Simulation summary

formula	space group	theory	⟨d⟩ from the Li site to its 12 NNs [Å]
Li₃Cu₇	C2/m	DFT-r2SCAN	2.557
LiAuH₂S₂	Pm	DFT-r2SCAN	2.974